Relaxed structures from a DFT study of interstitial Mn in In4AsP3 (P-43m)

They can include metastable forms and reference structures, such as a clean host or a free molecule. Learned potentials proposed many of the starting structures, and made any amorphous part.

A periodic cell (As12In48MnP36, charge +1, atomic moments summing to 3.8 μB), relaxed in r2SCAN+rVV10:
97
Lattice="5.9341 11.8683 5.9341 5.9341 5.9341 -11.8683 -5.9341 11.8683 -5.9341" pbc="T T T"
As 0.024 17.84 -17.776
In 1.431 19.392 -16.216
In 1.481 16.275 -13.366
In 4.428 25.285 -13.363
In 4.39 19.333 -13.268
P 2.96 8.911 -11.865
As 0.005 11.881 -11.871
P 2.992 14.847 -11.888
As 0.004 17.825 -11.877
As 5.913 23.734 -11.879
As 5.937 11.868 -11.843
As 5.943 17.812 -11.85
P 2.934 20.807 -11.828
In 4.388 10.384 -10.355
In 1.532 13.386 -10.389
In 7.424 13.414 -10.357
In -1.499 16.306 -10.374
In 4.418 16.31 -10.354
In 1.491 19.318 -10.337
In 7.447 19.323 -10.341
In 4.425 22.248 -10.334
P 2.96 5.947 -8.896
P -0.013 8.909 -8.895
P 5.879 8.959 -8.851
P 2.948 11.889 -8.884
P 8.871 11.921 -8.871
P 0.05 14.866 -8.942
P 5.926 14.862 -8.893
P 2.962 17.814 -8.897
P 8.907 17.816 -8.886
P 5.933 20.779 -8.895
P 2.965 23.758 -8.893
P 5.935 26.707 -8.921
In -1.489 13.392 -7.591
In 4.395 7.451 -7.425
In 1.498 10.36 -7.435
In 7.433 10.39 -7.423
In 4.434 13.386 -7.445
In 1.507 16.316 -7.433
In 7.44 16.315 -7.432
In 4.426 19.317 -7.442
In 10.363 19.318 -7.424
In 1.507 22.247 -7.439
In 7.44 22.238 -7.44
In 4.431 25.258 -7.44
P -2.908 14.82 -5.978
P 2.973 2.98 -5.936
As -0.001 5.937 -5.93
P 2.955 8.916 -5.912
As -0.051 11.9 -5.909
As 5.931 11.895 -5.919
P 2.98 14.857 -5.947
P 8.903 14.864 -5.922
As 0.007 17.837 -5.932
As 5.932 17.819 -5.93
P 2.965 20.776 -5.945
In 1.526 7.417 -4.421
In -1.5 10.227 -4.417
In 4.436 10.369 -4.425
Mn -1.661 13.445 -4.384
In 1.59 13.379 -4.432
In 7.446 13.398 -4.419
In 4.437 16.306 -4.427
In 10.364 16.325 -4.424
In -1.54 16.417 -4.41
In 1.51 19.342 -4.417
In 7.437 19.323 -4.421
In 4.433 22.224 -4.45
P -2.965 5.935 -2.969
P 2.987 5.923 -2.952
P 5.928 8.915 -2.955
P -2.92 11.834 -2.983
P 2.98 11.865 -2.952
P -0.029 14.811 -2.997
P 5.934 14.849 -2.963
P 2.953 17.796 -2.981
P 0.004 20.798 -2.954
P 2.959 23.72 -3
P 0.043 8.87 -2.946
In 1.478 4.444 -1.521
In -1.497 7.427 -1.51
In 4.417 7.465 -1.5
In 1.508 10.375 -1.498
In 4.437 13.388 -1.504
In 1.515 16.309 -1.494
In 7.44 16.304 -1.504
In 4.425 19.291 -1.52
In 1.51 22.257 -1.492
P 2.965 8.921 0.012
As 5.932 11.878 0.002
P 2.962 14.833 -0.002
P 2.951 20.743 -0.025
In 4.427 10.381 1.517
In 7.444 13.388 1.494
In 4.426 16.298 1.505
In 1.503 19.293 1.501
P 5.933 14.828 2.967

A periodic cell (As12In48MnP36, charge +2, atomic moments summing to 4.4 μB), relaxed in r2SCAN+rVV10:
97
Lattice="5.9341 11.8683 5.9341 5.9341 5.9341 -11.8683 -5.9341 11.8683 -5.9341" pbc="T T T"
In 1.346 19.318 -16.291
In 1.49 16.269 -13.367
In 4.43 25.276 -13.362
In 4.421 19.318 -13.218
P 2.96 8.908 -11.864
As 0.005 11.878 -11.877
As 5.947 11.86 -11.853
P 2.989 14.841 -11.88
As 0.018 17.82 -11.886
As 5.963 17.783 -11.838
P 2.94 20.802 -11.831
In 4.4 10.377 -10.367
In 1.511 13.382 -10.389
In 7.43 13.405 -10.365
In -1.502 16.311 -10.393
In 4.421 16.296 -10.347
In 1.497 19.309 -10.339
In 7.451 19.323 -10.34
In 4.431 22.247 -10.335
P 2.961 5.944 -8.897
P 5.895 8.937 -8.872
P 2.956 11.889 -8.896
P 8.875 11.909 -8.873
P 5.933 14.846 -8.895
P 0.021 14.863 -8.933
P 2.97 17.807 -8.898
P 8.902 17.802 -8.897
P 5.935 20.774 -8.897
P 2.972 23.753 -8.896
P 5.943 26.708 -8.925
In -1.496 13.374 -7.575
In 1.541 10.317 -7.484
In 4.403 7.442 -7.433
In 7.434 10.376 -7.433
In 4.443 13.376 -7.448
In 1.515 16.302 -7.449
In 7.44 16.308 -7.435
In 4.43 19.317 -7.44
In 10.34 19.325 -7.447
In 1.517 22.244 -7.442
In 7.44 22.234 -7.443
In 4.435 25.258 -7.444
P 2.993 14.858 -5.951
As 0.027 17.838 -5.96
As 11.838 17.781 -5.961
P 2.975 2.977 -5.942
P 2.961 8.905 -5.913
As -0.006 11.877 -5.926
As 5.935 11.876 -5.929
P -2.938 14.809 -5.9
P 8.893 14.844 -5.928
As 5.936 17.814 -5.934
P 2.971 20.776 -5.94
In 4.436 22.234 -4.452
In 1.508 7.417 -4.428
In -1.5 10.227 -4.437
In 4.445 10.361 -4.431
Mn -1.504 13.374 -4.43
In 1.64 13.372 -4.434
In 7.444 13.382 -4.422
In 4.451 16.308 -4.425
In 10.339 16.298 -4.418
In -1.511 16.458 -4.425
In 1.519 19.336 -4.424
In 7.439 19.316 -4.427
P 2.988 5.929 -2.963
P 5.939 8.912 -2.961
P -2.935 11.907 -3
P -0.036 14.809 -2.997
P 5.939 14.84 -2.966
P 2.959 17.794 -2.983
P 0 20.777 -2.969
P 5.915 20.77 -2.967
P 2.952 23.725 -2.995
P 0.021 8.874 -2.945
P 2.995 11.855 -2.945
In 1.486 4.447 -1.536
In -1.506 7.415 -1.506
In 4.421 7.468 -1.515
In 1.514 10.361 -1.507
In 4.451 13.387 -1.499
In 1.532 16.315 -1.486
In 7.443 16.299 -1.51
In 4.428 19.286 -1.513
In 1.508 22.232 -1.517
P 2.968 8.908 0.003
As 5.939 11.866 0.001
P 2.967 14.824 -0.002
As -0.015 17.792 -0.014
As 5.934 17.794 0.001
P 2.945 20.742 -0.022
In 4.428 10.374 1.507
In 7.441 13.389 1.484
In 4.428 16.297 1.506
In 1.502 19.283 1.503
P 5.938 14.823 2.968
P 2.97 17.795 2.965

A periodic cell (As6In24MnP18, charge +2, net moment 5 μB), relaxed in HSE06:
49
Lattice="-5.9341 -5.9341 5.9341 -5.9341 5.9341 5.9341 -5.9341 0 -11.8683" pbc="T T T"
In -7.486 1.488 -7.47
As -5.92 0.029 -5.986
P -8.938 2.94 -5.968
P -8.893 -3.003 -5.921
In -10.388 1.492 -4.461
In -10.532 -4.436 -4.444
In -7.452 -1.374 -4.449
P -11.931 -2.951 -2.965
P -8.934 0.029 -2.961
P -2.987 -0.029 -2.994
P -5.933 2.94 -2.964
P -11.871 2.981 -3.024
In -10.334 -1.562 -1.566
In -13.376 1.492 -1.644
In -4.406 -1.507 -1.496
In -7.432 1.49 -1.506
In -10.396 4.383 -1.506
In -7.461 -4.435 -1.376
P -8.934 -2.948 0.03
As -11.872 -0.014 -0.022
As -5.948 -0.033 -0.017
P -8.878 2.98 -0.032
In -10.37 -4.443 1.512
In -13.382 -1.638 1.481
In -7.429 -1.513 1.519
In -1.55 -1.517 1.468
Mn -13.387 1.491 1.487
In -10.248 1.49 1.484
In -4.445 1.484 1.487
In -7.434 4.411 1.517
P -14.833 0.018 2.927
P -2.984 -0.028 2.946
P -11.913 2.932 2.924
P -5.951 -3.005 2.962
P -8.889 -0.021 2.974
P -5.936 2.942 2.952
In -7.485 -4.44 4.408
In -10.367 -1.518 4.412
In -4.474 -1.505 4.379
In -7.426 1.493 4.417
In -4.443 4.415 4.399
P -8.931 -2.99 5.915
As -11.861 -0.035 5.94
As -5.945 -0.032 5.927
P -8.914 2.927 5.908
As -5.98 5.9 5.885
In -7.486 -1.517 7.401
In -10.378 1.504 7.425
P -8.933 -0.02 8.867

A periodic cell (As6In24MnP18, charge +1, net moment 4 μB), relaxed in HSE06:
49
Lattice="-5.9341 -5.9341 5.9341 -5.9341 5.9341 5.9341 -5.9341 0 -11.8683" pbc="T T T"
In -7.472 1.5 -7.446
P -8.931 2.956 -5.964
As -11.88 -5.912 -5.92
P -8.877 -2.969 -5.939
As -11.874 -0.002 -5.914
As -5.932 0.034 -5.936
In -10.469 -4.36 -4.382
In -7.462 -1.406 -4.404
In -10.372 1.525 -4.435
P -5.947 -2.971 -2.974
P -2.97 -0.009 -2.961
P -11.856 3.004 -2.993
P -11.93 -2.915 -2.93
P -8.923 0.053 -2.942
P -5.907 2.953 -2.938
In -13.368 1.527 -1.6
In -10.357 -1.492 -1.511
In -4.408 -1.493 -1.477
In -7.432 1.522 -1.487
In -10.381 4.436 -1.491
In -7.493 -4.364 -1.401
As -11.904 0.018 0.037
As -5.946 -0.006 0.01
P -8.883 3.002 -0.009
P -8.938 -2.911 0.061
In -10.357 -4.43 1.536
In -13.381 -1.646 1.513
In -7.431 -1.489 1.549
In -1.528 -1.493 1.496
In -10.279 1.53 1.51
In -4.439 1.507 1.515
In -7.428 4.437 1.526
Mn -13.492 1.517 1.591
P -14.8 -0.015 2.936
P -5.947 -2.982 2.988
P -8.892 0.014 2.993
P -2.981 -0.011 2.969
P -5.931 2.974 2.978
In -7.469 -4.424 4.443
In -10.371 -1.479 4.44
In -4.464 -1.493 4.418
In -7.427 1.518 4.441
P -8.928 -2.962 5.938
As -11.887 0.018 5.938
P -8.906 2.956 5.94
In -7.484 -1.493 7.431
In -10.38 1.518 7.444
P -8.925 0.01 8.895
In -10.378 -1.479 10.367

A periodic cell (As6In24MnP18, charge -1, net moment 4 μB), relaxed in HSE06 with forces of up to 0.11 eV/Å left:
49
Lattice="-5.9341 -5.9341 5.9341 -5.9341 5.9341 5.9341 -5.9341 0 -11.8683" pbc="T T T"
In -7.545 1.456 -7.512
P -8.952 -2.984 -6.161
As -5.91 0.018 -6.026
P -8.967 2.924 -6.01
As -11.647 -5.741 -5.737
In -7.501 -1.521 -4.683
In -10.428 1.504 -4.5
In -9.73 -3.77 -3.812
P -12.081 -2.987 -3.04
P -2.956 -0.019 -2.967
P -8.951 0.078 -3.002
P -11.92 2.929 -3.025
P -5.928 2.924 -3.026
Mn -8.073 -2.126 -2.152
In -10.637 -1.504 -1.58
In -13.436 1.458 -1.624
In -4.394 -1.538 -1.495
In -7.474 1.531 -1.539
In -10.397 4.312 -1.545
P -8.865 -2.995 -0.034
As -11.971 0.023 0.021
As -5.977 -0.026 -0.038
P -8.925 2.939 0.02
In -10.344 -4.461 1.475
In -13.43 -1.622 1.455
In -7.465 -1.535 1.508
In -10.398 1.49 1.497
In -4.464 1.5 1.472
In -7.461 4.37 1.541
P -6.004 -3.025 2.938
P -14.856 -0.175 2.948
P -8.934 -0.017 2.948
P -3.014 -0.049 2.87
P -11.86 2.915 3.045
P -5.948 2.933 2.987
In -4.492 -1.529 4.304
In -10.362 -1.572 4.372
In -7.464 1.472 4.421
In -7.353 -4.569 4.496
In -13.343 1.184 4.456
In -4.551 4.489 4.485
P -8.936 -3.054 5.843
As -5.973 -0.07 5.897
P -8.861 2.968 5.941
As -11.786 -0.118 6.008
In -7.347 4.505 7.332
In -7.575 -1.542 7.355
In -10.353 1.54 7.437
P -8.982 -0.056 8.852

A periodic cell (As6In24MnP18, charge -3, net moment 4 μB), relaxed in HSE06:
49
Lattice="-5.9341 -5.9341 5.9341 -5.9341 5.9341 5.9341 -5.9341 0 -11.8683" pbc="T T T"
In -7.569 1.583 -7.421
P -9.036 -2.916 -5.962
As -6.039 0.028 -5.953
P -9.062 3.076 -6.02
In -10.573 -4.346 -4.462
In -7.578 -1.465 -4.451
In -10.421 1.57 -4.496
In -13.405 -1.322 -4.204
P -2.859 -0.251 -3.173
P -11.944 3.078 -3.093
P -6.034 -2.917 -3.02
P -9.072 -0.018 -3.016
P -11.955 -2.9 -2.89
P -4.403 2.174 -2.162
In -7.512 1.674 -1.831
In -7.518 -4.41 -1.623
In -4.482 -1.436 -1.617
In -13.41 1.686 -1.558
In -10.447 4.49 -1.568
In -10.459 -1.458 -1.457
As -6.006 0.124 -0.155
P -8.886 -2.91 -0.077
As -12.013 0.101 -0.075
P -9.034 2.904 -0.148
Mn -13.904 -1.05 1.107
In -7.438 4.21 1.297
In -10.214 -4.517 1.361
In -7.445 -1.397 1.403
In -1.584 -1.405 1.398
In -4.421 1.522 1.417
In -10.494 1.572 1.434
In -12.156 -2.467 2.379
P -6.025 -2.882 2.912
P -15.014 0.116 2.895
P -8.911 0.131 2.866
P -5.936 2.945 2.879
P -3.032 0.012 2.954
In -7.782 -4.221 4.214
In -4.543 -1.448 4.41
In -7.497 1.603 4.371
In -4.611 4.518 4.382
In -10.161 -1.358 4.492
As -6.156 -5.747 5.777
As -11.942 0 5.842
As -6.055 0.06 5.93
P -9.002 3.018 5.882
P -8.8 -2.784 6.183
In -10.492 1.561 7.381
P -9.04 0.179 8.959

A periodic cell (As6In24MnP18, charge +5), relaxed in HSE06 with forces of up to 0.11 eV/Å left:
49
Lattice="-5.9341 -5.9341 5.9341 -5.9341 5.9341 5.9341 -5.9341 0 -11.8683" pbc="T T T"
In -7.512 1.506 -7.439
As -5.915 0.085 -5.953
P -8.954 2.962 -5.96
As -11.881 -0.025 -5.88
P -8.727 -3.133 -5.738
In -10.369 1.507 -4.457
In -10.607 -4.387 -4.398
In -7.471 -1.291 -4.412
P -2.954 0.007 -2.989
P -11.848 3.007 -3.035
P -11.983 -2.897 -2.912
P -8.947 0.084 -2.907
In -13.381 1.516 -1.71
In -10.255 -1.625 -1.621
In -7.395 1.514 -1.489
In -7.463 -4.392 -1.282
In -4.232 -1.342 -1.324
In -10.528 4.252 -1.323
As -5.964 -0.016 0.02
As -0.043 0.003 -0.03
P -8.822 3.001 0
P -8.966 -2.915 0.087
As -12.024 0.172 0.155
In -13.395 -1.697 1.505
In -7.437 -1.494 1.549
In -1.536 -1.487 1.482
Mn -13.399 1.505 1.518
In -10.146 1.509 1.534
In -4.44 1.526 1.509
In -10.376 -4.419 1.576
In -7.395 4.441 1.559
P -14.683 0.202 2.799
P -12.069 2.791 2.783
P -2.958 -0.003 2.949
P -11.853 -2.954 3.008
P -5.959 -3.006 2.961
P -8.859 -0.008 3.027
P -5.918 2.97 2.985
In -4.616 -1.351 4.248
In -7.485 -4.394 4.442
In -10.357 -1.483 4.44
In -7.386 1.519 4.438
P -8.941 -2.966 5.929
P -8.88 2.92 5.942
As -11.848 -0.011 5.963
In -7.527 -1.497 7.415
In -10.374 1.532 7.44
P -8.956 0.001 8.883
In -10.382 -1.485 10.36

A periodic cell (As6In24MnP18, charge +5, net moment 2 μB), relaxed in HSE06:
49
Lattice="-5.9341 -5.9341 5.9341 -5.9341 5.9341 5.9341 -5.9341 0 -11.8683" pbc="T T T"
P -8.9 -0.025 -8.89
In -7.498 1.535 -7.453
As -5.914 0.07 -5.966
P -8.871 -2.975 -5.877
As -11.853 -0.021 -5.891
P -8.925 2.977 -5.939
In -10.551 -4.388 -4.423
In -7.455 -1.322 -4.416
In -10.379 1.538 -4.432
P -5.994 -2.974 -2.999
P -2.989 -0.023 -2.984
P -11.852 3.017 -2.996
P -11.919 -2.908 -2.93
P -8.927 0.071 -2.933
In -13.395 1.55 -1.628
In -10.327 -1.51 -1.542
In -4.385 -1.485 -1.452
In -7.421 1.532 -1.481
In -10.398 4.421 -1.472
In -7.465 -4.389 -1.328
As -11.872 0.037 0.009
As -5.963 -0.026 -0.004
P -8.871 3.015 -0.019
P -8.942 -2.907 0.05
In -10.363 -4.403 1.547
In -13.392 -1.603 1.529
In -1.557 -1.51 1.491
Mn -13.381 1.51 1.514
In -4.439 1.496 1.521
In -10.225 1.552 1.542
In -7.429 -1.503 1.565
In -7.42 4.422 1.559
P -11.861 -2.961 2.99
P -5.948 -3 2.992
P -8.888 -0.006 3.001
P -14.83 0.071 2.95
P -5.928 2.947 2.979
In -7.495 -4.428 4.435
In -10.364 -1.506 4.44
In -4.485 -1.483 4.396
In -7.424 1.5 4.45
In -4.441 4.428 4.422
P -8.93 -2.98 5.941
P -8.91 2.928 5.932
As -5.967 5.914 5.914
As -11.862 -0.015 5.952
In -7.506 -1.502 7.426
In -10.382 1.517 7.46
P -8.925 -0.002 8.898

A periodic cell (As6In24MnP18, charge +7), relaxed in HSE06 with forces of up to 0.10 eV/Å left:
49
Lattice="-5.9341 -5.9341 5.9341 -5.9341 5.9341 5.9341 -5.9341 0 -11.8683" pbc="T T T"
In -7.5 1.496 -7.469
As -5.905 0.053 -5.981
P -8.958 2.916 -5.99
As -11.871 -0.06 -5.896
P -8.715 -3.157 -5.753
In -10.605 -4.372 -4.459
In -10.37 1.483 -4.467
In -7.47 -1.32 -4.444
P -11.848 2.987 -3.058
P -11.982 -2.907 -2.952
P -2.958 -0.047 -3.028
P -5.93 2.934 -2.964
P -8.937 0.054 -2.927
In -13.429 1.532 -1.745
In -10.276 -1.613 -1.644
In -7.39 1.49 -1.509
In -4.252 -1.398 -1.376
In -10.515 4.247 -1.361
In -7.48 -4.385 -1.313
As -5.969 -0.067 -0.012
P -8.811 2.985 -0.036
P -8.975 -2.916 0.061
As -12.036 0.155 0.119
In -13.404 -1.729 1.488
Mn -13.375 1.449 1.495
In -10.139 1.529 1.52
In -4.433 1.494 1.497
In -7.369 4.416 1.539
In -10.367 -4.437 1.551
In -7.424 -1.517 1.56
P -14.692 0.181 2.759
P -12.063 2.76 2.765
P -5.957 -3.048 2.948
P -2.948 -0.048 2.929
P -8.87 -0.039 2.996
P -5.922 2.921 2.954
In -4.602 -1.386 4.243
In -7.503 -4.427 4.415
In -10.398 -1.507 4.379
In -7.389 1.481 4.42
In -4.426 4.414 4.414
P -8.963 -2.999 5.883
As -11.86 -0.036 5.918
P -8.886 2.872 5.915
As -5.973 5.89 5.881
In -7.555 -1.528 7.359
In -10.391 1.505 7.407
In -7.497 4.41 7.369
P -8.96 -0.039 8.847

A periodic cell (As6In24MnP18, charge +7, net moment 2 μB), relaxed in HSE06:
49
Lattice="-5.9341 -5.9341 5.9341 -5.9341 5.9341 5.9341 -5.9341 0 -11.8683" pbc="T T T"
In -7.509 1.499 -7.476
As -5.906 0.041 -6.002
P -8.933 2.943 -5.97
P -8.865 -3.023 -5.9
As -11.853 -0.062 -5.916
In -7.454 -1.345 -4.454
In -10.379 1.5 -4.466
In -10.575 -4.403 -4.438
P -2.985 -0.052 -3.02
P -8.933 0.044 -2.958
P -5.935 2.941 -2.97
P -11.843 3 -3.045
P -11.954 -2.917 -2.947
In -13.386 1.522 -1.689
In -10.308 -1.558 -1.592
In -4.371 -1.512 -1.484
In -7.418 1.495 -1.511
In -10.407 4.376 -1.488
In -7.475 -4.4 -1.344
P -8.846 3.001 -0.053
P -8.955 -2.919 0.046
As -5.965 -0.069 -0.036
As -11.899 0.04 0.001
In -10.374 -4.429 1.525
In -13.401 -1.648 1.5
Mn -13.387 1.497 1.48
In -10.188 1.52 1.5
In -4.436 1.461 1.504
In -7.406 4.396 1.546
In -7.424 -1.522 1.556
P -14.814 0.076 2.903
P -11.937 2.914 2.89
P -5.955 -3.029 2.968
P -2.967 -0.063 2.951
P -8.885 -0.034 2.99
P -5.923 2.912 2.954
In -7.515 -4.443 4.402
In -10.387 -1.532 4.398
In -4.484 -1.519 4.365
In -7.423 1.476 4.428
In -4.433 4.402 4.409
P -8.948 -3.01 5.906
As -11.857 -0.034 5.926
P -8.905 2.895 5.905
As -5.976 5.892 5.877
In -7.533 -1.529 7.384
In -10.388 1.51 7.44
In -7.503 4.4 7.392
P -8.943 -0.027 8.859

A periodic cell (As6In24MnP18, charge -2, net moment 3 μB), relaxed in HSE06 with forces of up to 0.15 eV/Å left:
49
Lattice="-5.9341 -5.9341 5.9341 -5.9341 5.9341 5.9341 -5.9341 0 -11.8683" pbc="T T T"
In -7.537 1.433 -7.523
P -8.944 -2.999 -6.161
As -5.899 0.017 -6.025
P -8.97 2.87 -6.007
As -11.644 -5.743 -5.733
In -7.456 -1.558 -4.672
In -13.259 4.479 -4.523
In -10.36 1.422 -4.431
In -9.718 -3.783 -3.795
P -12.092 -2.994 -3.042
P -2.917 0.017 -2.971
P -11.916 2.87 -3.021
P -5.912 2.92 -3.025
P -5.905 -2.893 -2.901
P -8.867 -0.004 -2.933
Mn -8.1 -2.2 -2.171
In -13.464 1.423 -1.633
In -10.616 -1.554 -1.544
In -4.365 -1.48 -1.504
In -7.45 1.539 -1.519
In -10.415 4.268 -1.531
P -8.889 -2.899 0.01
As -11.97 0.02 0.016
As -5.954 -0.006 -0.01
P -8.926 2.925 0.041
In -13.417 -1.661 1.428
In -10.306 -4.437 1.453
In -7.484 -1.481 1.533
In -10.44 1.52 1.547
In -4.446 1.509 1.485
In -7.453 4.401 1.512
P -6.004 -3.001 2.929
P -14.923 -0.279 2.88
P -3.005 -0.068 2.865
P -8.936 0.027 2.988
P -5.949 2.951 2.977
In -4.482 -1.54 4.309
In -13.481 1.241 4.325
In -10.388 -1.537 4.377
In -7.448 1.494 4.445
In -7.337 -4.542 4.495
In -4.543 4.471 4.498
P -8.949 -3.037 5.834
As -5.955 -0.071 5.909
As -11.874 -0.037 5.918
P -8.864 2.983 5.945
In -7.577 -1.545 7.349
In -10.393 1.54 7.399
P -9.019 -0.067 8.821

A periodic cell (As6In24MnP18, net moment 3 μB), relaxed in HSE06 with forces of up to 0.19 eV/Å left:
49
Lattice="-5.9341 -5.9341 5.9341 -5.9341 5.9341 5.9341 -5.9341 0 -11.8683" pbc="T T T"
In -7.473 1.51 -7.464
In -10.379 -1.536 -7.415
As -5.921 0.057 -5.954
P -8.923 2.961 -5.966
As -11.875 -5.908 -5.904
P -8.816 -2.959 -5.916
As -11.863 -0.002 -5.913
In -10.426 -4.38 -4.357
In -7.458 -1.337 -4.411
In -10.373 1.543 -4.431
P -2.98 -0.029 -2.95
P -11.864 2.998 -2.984
P -11.928 -2.914 -2.949
P -8.931 0.075 -2.936
In -13.369 1.51 -1.59
In -10.355 -1.498 -1.517
In -4.446 -1.539 -1.49
In -7.431 1.539 -1.493
In -10.378 4.441 -1.497
In -7.527 -4.367 -1.438
As -11.892 0.022 0.033
As -5.95 -0.003 0
P -8.886 3.002 -0.015
P -8.927 -2.906 0.067
In -10.339 -4.434 1.533
In -13.384 -1.615 1.517
In -1.529 -1.498 1.504
In -10.27 1.524 1.507
In -4.439 1.499 1.517
In -7.438 4.443 1.514
In -7.42 -1.494 1.552
Mn -13.538 1.62 1.671
P -11.894 2.972 2.885
P -11.834 -2.981 2.979
P -5.942 -2.997 2.987
P -14.819 -0.052 2.964
P -8.887 0.001 2.996
P -2.99 -0.024 2.977
P -5.94 2.971 2.969
In -7.47 -4.438 4.442
In -10.375 -1.49 4.438
In -7.424 1.51 4.442
In -4.454 4.445 4.439
P -8.924 -2.967 5.941
As -11.9 0.025 5.917
P -8.902 2.944 5.943
In -7.482 -1.487 7.432
In -10.383 1.504 7.438
P -8.935 -0.002 8.901

A periodic cell (As6In24MnP18, charge +5, net moment 2 μB), relaxed in HSE06 with forces of up to 0.16 eV/Å left:
49
Lattice="-5.9341 -5.9341 5.9341 -5.9341 5.9341 5.9341 -5.9341 0 -11.8683" pbc="T T T"
P -8.902 -0.025 -8.89
In -7.474 1.482 -7.41
P -8.863 -3.052 -5.962
P -8.891 3.009 -5.955
As -5.936 -0.018 -5.936
In -10.313 1.469 -4.505
In -7.443 -1.55 -4.363
In -4.418 1.469 -4.372
In -10.493 -4.313 -4.183
P -11.683 3.13 -3.143
P -8.92 -0.029 -2.982
P -11.973 -2.882 -2.866
P -14.835 0.037 -2.855
P -2.931 -0.014 -2.937
P -5.888 2.896 -2.894
In -13.115 1.753 -1.716
In -7.404 -4.385 -1.488
In -10.388 -1.47 -1.47
In -4.413 -1.52 -1.489
In -7.495 1.472 -1.489
In -10.292 4.493 -1.497
Mn -14.843 0.218 -0.18
P -8.932 -2.986 -0.016
As -5.951 -0.051 -0.019
As -11.955 0.035 -0.003
As -17.673 0.054 -0.045
P -8.913 2.962 -0.017
In -7.501 -1.528 1.541
In -1.538 -1.47 1.484
In -10.378 1.54 1.511
In -4.432 1.452 1.497
In -7.476 4.445 1.476
In -13.289 -1.631 1.604
P -14.769 0.036 2.924
P -8.952 -0.024 2.944
P -6.032 2.865 2.867
P -5.929 -2.956 2.953
P -11.836 2.974 2.981
In -4.565 4.218 4.309
In -7.453 -4.385 4.428
In -4.443 -1.545 4.445
In -7.478 1.45 4.429
In -10.355 -1.514 4.469
As -5.947 -0.034 5.932
P -8.866 2.959 5.928
P -8.903 -2.986 5.964
As -11.846 0.004 5.95
In -7.49 -1.471 7.462
In -10.36 1.534 7.476

A periodic cell (As6In24MnP18, charge +2, net moment 5 μB), relaxed in DD-RSH-CAM with forces of up to 0.13 eV/Å left:
49
Lattice="-5.9341 -5.9341 5.9341 -5.9341 5.9341 5.9341 -5.9341 0 -11.8683" pbc="T T T"
In -7.489 1.488 -7.472
As -5.918 0.032 -5.987
P -8.94 2.939 -5.969
P -8.903 -2.992 -5.93
In -10.389 1.492 -4.462
In -10.537 -4.436 -4.444
In -7.452 -1.369 -4.449
P -11.935 -2.949 -2.965
P -8.934 0.032 -2.961
P -2.985 -0.028 -2.994
P -5.931 2.94 -2.962
P -11.872 2.983 -3.027
In -10.327 -1.568 -1.572
In -13.377 1.493 -1.648
In -4.4 -1.504 -1.492
In -7.431 1.491 -1.505
In -10.4 4.377 -1.503
In -7.462 -4.434 -1.371
P -8.933 -2.947 0.034
As -11.861 -0.025 -0.033
As -5.947 -0.033 -0.016
P -8.876 2.981 -0.031
In -10.369 -4.443 1.514
In -13.382 -1.643 1.481
In -7.429 -1.513 1.521
In -1.552 -1.517 1.467
Mn -13.385 1.489 1.484
In -10.243 1.491 1.485
In -4.444 1.484 1.488
In -7.433 4.41 1.519
P -14.843 0.009 2.937
P -2.985 -0.027 2.945
P -11.905 2.942 2.934
P -5.953 -3.007 2.961
P -8.887 -0.022 2.977
P -5.935 2.941 2.952
In -7.487 -4.44 4.407
In -10.365 -1.519 4.412
In -4.478 -1.502 4.373
In -7.425 1.494 4.416
In -4.443 4.414 4.397
P -8.932 -2.991 5.915
As -11.859 -0.037 5.942
As -5.946 -0.033 5.927
P -8.913 2.926 5.908
As -5.981 5.898 5.883
In -7.489 -1.517 7.4
In -10.378 1.505 7.425
P -8.934 -0.021 8.866

A periodic cell (As6In24MnP18, charge +1, net moment 4 μB), relaxed in DD-RSH-CAM with forces of up to 0.20 eV/Å left:
49
Lattice="-5.9341 -5.9341 5.9341 -5.9341 5.9341 5.9341 -5.9341 0 -11.8683" pbc="T T T"
In -7.478 1.496 -7.446
P -8.934 2.955 -5.974
As -11.875 -5.909 -5.917
P -8.886 -2.96 -5.947
As -11.865 -0.005 -5.91
As -5.923 0.031 -5.947
In -10.487 -4.338 -4.366
In -7.471 -1.382 -4.393
In -10.372 1.545 -4.433
P -2.964 -0.009 -2.959
P -11.872 3.004 -2.997
P -11.956 -2.904 -2.926
P -8.933 0.076 -2.934
P -5.897 2.951 -2.936
In -13.376 1.516 -1.622
In -10.327 -1.535 -1.543
In -4.391 -1.485 -1.467
In -7.433 1.54 -1.489
In -10.386 4.383 -1.482
In -7.507 -4.339 -1.389
As -11.883 -0.006 0.018
As -5.949 -0.005 0.004
P -8.872 3.003 0.005
P -8.943 -2.903 0.085
In -10.358 -4.436 1.54
In -13.4 -1.674 1.532
In -1.534 -1.486 1.49
In -10.249 1.518 1.514
In -4.442 1.506 1.512
In -7.419 4.445 1.534
In -7.424 -1.482 1.558
Mn -13.448 1.503 1.562
P -5.951 -2.984 2.986
P -14.838 -0.016 2.965
P -8.879 0.008 3.009
P -2.982 -0.008 2.961
P -11.86 2.973 2.957
P -5.93 2.973 2.98
In -7.467 -4.426 4.446
In -10.368 -1.478 4.443
In -4.47 -1.484 4.396
In -7.421 1.517 4.449
P -8.933 -2.965 5.935
As -11.892 0.023 5.93
P -8.904 2.953 5.944
In -7.495 -1.487 7.419
In -10.388 1.518 7.441
P -8.938 0.005 8.882
In -10.382 -1.476 10.363
